{"compound": "amorphous SiO2 surface with an OH density of 4.1 nm⁻²", "system": "reaction O-H* + Ru(PhEt)(Et-chd) → O-Ru(PhEt)(Et-chd·H)* (Ru(PhEt)(Et-chd) = (1-ethyl-1,4-cyclohexadiene)(ethylbenzene)ruthenium) at a full inhibitor layer of (dimethylamino)trimethylsilane (bound by SiMe3(NMe2) + H* → SiC3H9* + C2H7N; 2.8 per nm²), less one molecule per cell,, supercell area of 1.45 nm²", "method": "r2SCAN+rVV10", "remark": "not checked against measurements; an unconfirmed saddle; one patch of a glass that a learned potential made; the slab has a lower form", "transition-state energy relative to the separated reactants [eV]": 0.15, "ΔE‡ (from the adsorbed state) [eV]": 1.01, "transition-state destabilization by the inhibitor (positive if raised), inhibited minus uninhibited surface at their respective best sites [eV]": 0.95}